First-principles data

Compound  Symmetry  Method  Remark  Magnetization M [μB per atom]
ZnSb2  I41/amd  DFT-r2SCAN  -  0.00
Tm2BeB3C2  Pmc21  DFT-PBEsol  4f moments left out  0.00
Zr2O  I41/amd  DFT-r2SCAN  -  0.00
thallium monosulfide (TlS)  P63/mmc  r2SCAN+rVV10  -  0.00
IrPTe  Pbca  DFT-HSE06  -  0.00
InBi2  P4/nmm  DFT-r2SCAN  -  0.00
KNaGa2BiSb7  Pmn21  DFT-r2SCAN  -  0.00
Ga2AlP3  Pmma  DFT-r2SCAN  -  0.00
InTaBr3  R-3  DFT-r2SCAN  -  0.00
Li3MnAl3O8  R-3m  r2SCAN+U  -  0.00
zinc monosulfide (ZnS)  Pa-3  DFT-HSE06  -  0.00
calcium metaborate (CaB2O4)  P63  DFT-r2SCAN  -  0.00
LaInTe  P4/nmm  DFT-PBEsol  -  0.00
Sc2MgB6  Pbam  DFT-r2SCAN  -  0.00
MgBe2O3  Pbcn  DFT-HSE06  -  0.00
WMoO6  P21/c  DFT-r2SCAN  -  0.00
V11ReSi4  P-42m  DFT-r2SCAN  -  0.00
GaAlBi2  P-4m2  DFT-r2SCAN  -  0.00
HfTi3Ir4GeSb3  P-43m  DFT-r2SCAN  -  0.00
gallium monosulfide (GaS)  Pnma  DFT-r2SCAN  -  0.00
CaLa3Te4  Pm-3m  DFT-r2SCAN  -  0.00
dicalcium stannate (Ca2SnO4)  Pbam  DFT-r2SCAN  -  0.00
Be4HfN4  I4/m  DFT-r2SCAN  -  0.00
HfGeTe4  Pm  rev-vdW-DF2  -  0.00